Calculated properties

Compound & Symmetry & Functional & Remark & K$_0$ [GPa] \\
\hline
Fe$_6$TlGe & P4/mmm & GGA-PBEsol & - & 187 \\
Ta$_3$CrMo$_2$ & P4/mmm & GGA-PBEsol & - & 242 \\
HfCu$_2$Zn & P4/mmm & GGA-PBEsol & - & 132 \\
CsYIn$_2$I$_2$Br$_4$ & P1 & r²SCAN & - & 8 \\
RbCdLaF$_6$ & P312 & GGA-PBEsol & - & 22 \\
LuHfGe$_4$ & Pm & PET-OMAD-S (machine-learned potential) & - & 96 \\
Ta4WV & P4/mmm & PET-MAD-S 1.6 (machine-learned potential) & - & 158 \\
MgYInSiO6 & R3 & PBE0 & - & 148 \\
CsKLi$_2$Te$_2$ & P-3m1 & PET-OMAD-S+D3(BJ) (machine-learned potential) & - & 22 \\
K6Ag2IBr3 & C2 & PET-MAD-S 1.6 (machine-learned potential) & - & 12 \\
RuGe$_2$ & C2/m & HSE06 & - & 171 \\
MgZn2Se3 & P3m1 & LDA & - & 64 \\
ScPtF$_6$ & P-1 & GGA-PBEsol & - & 17 \\
CsLiCdSe$_2$ & I-4m2 & MACE-MPA-0+D3(BJ) (machine-learned potential) & - & 24 \\
ZrHfSn & P4/nmm & PET-MAD-S 1.6 (machine-learned potential) & - & 105 \\
MgCd$_5$S$_2$Te$_4$ & P3m1 & GGA-PBEsol & - & 45 \\
SrAgO2 & P4/mmm & optPBE-vdW & - & 94 \\
CaTa$_2$O$_6$ & P4/mmm & GGA-PBEsol & - & 211 \\
SrVNiAs$_2$ & I-4m2 & MACE-MPA-0 (machine-learned potential) & - & 60 \\
AgAuCuZn & Pmmm & GGA-PBEsol & - & 142 \\
FeGa$_2$ & Fm-3m & HSE06 & not the ground state; doubtful & 125 \\
La$_4$Sb$_2$S$_3$ & P-3m1 & HSE06+D3(BJ) & - & 44 \\
CaNiC$_2$ & Amm2 & LDA & - & 134 \\
Ca$_3$YSc$_2$Pt$_6$ & C2 & SevenNet-l3i5 (machine-learned potential) & - & 93 \\
NiCu$_8$ & I4/mmm & PET-OMat-S (machine-learned potential) & - & 151 \\
PdPtTe$_{10}$ & P-1 & GGA-PBEsol & - & 48 \\
B$_3$PAsSb & Imm2 & vdW-DF & - & 112 \\
Ag5Si & P-62m & GGA-PBEsol & - & 119 \\
SnSi$_5$ & Cmc2$_1$ & GGA-PBEsol & - & 70 \\
MgNiIn & I4mm & SevenNet-l3i5 (machine-learned potential) & - & 73 \\
Mg$_4$ZrAg & P4/mmm & PET-MAD-S 1.6 (machine-learned potential) & - & 51 \\
CuIn$_2$PSe$_2$ & I-4m2 & PET-OMAD-S (machine-learned potential) & - & 61 \\